Calculated properties

Within PBEsol, the (11$\bar{2}$0) surface of CaAl2Si2-type Mg$_2$BaAs$_2$ [No. 164] (8.9 Å thick film) is found to have an electron affinity of 2.8 eV.

The (11-20) surface of Hg3ZnTe4 [R3m] (6.8 Å film) was studied in HSE06, where its electron affinity equals 3.8 eV.

The (010) surface of InBiS2 [C2/m] (7.4 Å film) was studied in HISS (remark: doubtful: this k-mesh is coarse for a metal), where its electron affinity equals 4.4 eV.

Within HSE06, the (010) surface of ordered InAs$_{0.4}$Sb$_{0.6}$ [No. 8] (6.7 Å thick film) is found to have an electron affinity of 4.3 eV.

The (100) surface of AlVO$_3$ [No. 11] (9.8 Å thick film) was studied in HSE06 (remark: not the ground state), where its electron affinity equals 3.5 eV.

The (010) surface of CdCu$_2$GeS$_3$Te [No. 8] (7.9 Å thick film) was studied in HISS+SOC, where its electron affinity equals 3.7 eV.

Within HSE12, the (100) surface of Sr$_2$RaF$_6$ [No. 139] (8.4 Å thick film) is found to have an electron affinity of 0.7 eV.

Within PBEsol, the (001) surface of Bi$_2$Te$_2$Se [No. 11] (11.9 Å thick film) is found to have an electron affinity of 4.0 eV.

The (010) surface of In2SnTeO8 [Cmmm] (10.5 Å film) was studied in LDA, where its electron affinity equals 6.5 eV.

Within PBEsol, the (10$\bar{1}$0) surface of hexagonal Be$_3$N$_2$ (7.4 Å thick film) is found to have an electron affinity of 2.3 eV.

The (100) surface of tetragonal GeO$_2$ (8.9 Å thick film) was studied in r2SCAN, where its electron affinity equals 5.9 eV.

Within PBEsol, the (11$\bar{2}$0) surface of ordered Cs$_{0.5}$K$_{0.5}$CdSb [No. 164] (4.8 Å thick film) is found to have an electron affinity of 2.2 eV.

Within HSE06, the (001) surface of RbO4I [I41/a] (12.9 Å film) is found to have an electron affinity of 4.2 eV.

The (11-20) surface of In4P3As [P3m1] (4.2 Å film) was studied in HSE06, where its electron affinity equals 3.3 eV.

Within PBEsol, Ti-site Zr in a sheet of TiCl$_2$ (1 out of 12) is found to have an electron affinity of 3.2 eV.

The (010) surface of Sc$_3$AsTe$_3$ [No. 11] (7.9 Å thick film) was studied in MS-PBEl, where its electron affinity equals 4.3 eV.